Simulation summary

formula, case, functional, remark, activation barrier from the separately adsorbed reactants [eV]
the reaction Ru(EtCp)(dmpd)* + O* → Ru(CH3C(CH)CHC(CH2)CH3)(EtCp)* + OH* on Ru(0001) precovered with 5.0 O per nm², "1.59 nm² cell, dmpd: 2,4-dimethylpentadienyl", optB88-vdW//rev-vdW-DF2, the same calculation in rev-vdW-DF2 missed its lab check on clean surfaces' barriers, 1.33
bimolecular surface reaction of Al(CH₃)₂ and MoOCl₄ adsorbates to Al(CH₃)₂Cl and MoOCl₃ adsorbates on the (110) face of molybdenum, -, optB88-vdW//rev-vdW-DF2, "the same calculation in rev-vdW-DF2 missed its lab check; the path may rise further; only an estimate, as no saddle converged; further bonds break past the saddle", 0.30
cyclo[CCHCHCHCHCH]_ad + O_ad → cyclo[CCCHCHCHCH]_ad + OH_ad on the (111) surface of Ir, -, r2SCAN+rVV10//rev-vdW-DF2, the same calculation in rev-vdW-DF2 missed its lab check, 1.65
amidinate-to-amidine conversion on Co(0001) (iPr-amd* + NH₃* → HiPr-amd* + NH₂*), "HiPr-amd: N,N'-diisopropylacetamidine, iPr-amd: N,N'-diisopropylacetamidinate", r2SCAN+rVV10//rev-vdW-DF2, the same calculation in rev-vdW-DF2 missed its lab check, 1.04
reaction Sc(Me-amd)3* + H* → Sc(Me-amd)2* + HMe-amd* on Al/Sc-terminated Al3Sc(111), "HMe-amd: N,N'-dimethylacetamidine, Me-amd: N,N'-dimethylacetamidinate", RPBE//rev-vdW-DF2, "the saddle is only one stage's, and another may be higher; DFT didn't follow the whole path", 1.25
the reaction W(CH3)6* + H* → W(CH3)5* + CH4* on Si-terminated tetragonal WSi2(112), -, rev-vdW-DF2, this method missed its lab check, 0.93
reaction Rh(Me-amd)(CO)2* + O* → Rh(CH3NC(CH3)NCH2)(CO)2* + OH* on Rh(111), "Me-amd: N,N'-dimethylacetamidinate", rev-vdW-DF2, this method missed its lab check, 1.25
the reaction TiI4* + SiH3* → TiI3* + SiH3I* on Si-terminated C49-TiSi2(021) (axes a < c < b), -, optB88-vdW//rev-vdW-DF2, the same calculation in rev-vdW-DF2 missed its lab check; the surface itself rearranges; further bonds break past the saddle, 1.59
conversion of adsorbed NH₃ and adsorbed chlorine into adsorbed NH₂ and adsorbed HCl on W(110), -, optB88-vdW//rev-vdW-DF2, "the same calculation in rev-vdW-DF2 missed its lab check; only an estimate, as no saddle converged", 1.74
the reaction NH3* + O* → NH2* + OH* on Si-terminated IrSi(011) (axes b < a < c), -, optB88-vdW//rev-vdW-DF2, the same calculation in rev-vdW-DF2 missed its lab check; a lower minimum lies just before the saddle; the saddle is mainly another motion than the bond's breaking; the top lies below the separated reactants or products, -0.32
reaction of Ti(N(CH₃)₂)2Cl₂* with AlH(CH₃)₂* to form Ti(N(CH₃)₂)2Cl* and AlH(CH₃)₂Cl* on Al-terminated Al₃Ti(110), -, rev-vdW-DF2, this method missed its lab check; the program warned about an electronic state, 0.60
reaction Ni(iPr-amd)* + H* → Ni* + HiPr-amd* on Si-terminated NiSi2(111), "HiPr-amd: N,N'-diisopropylacetamidine, iPr-amd: N,N'-diisopropylacetamidinate", rev-vdW-DF2, this method missed its lab check; a much lower path may exist, 1.63
the reaction SiCl* + H* → HCl* + Si* on Ni/Si-terminated NiSi(111), -, r2SCAN+rVV10//rev-vdW-DF2, the same calculation in rev-vdW-DF2 missed its lab check, 1.91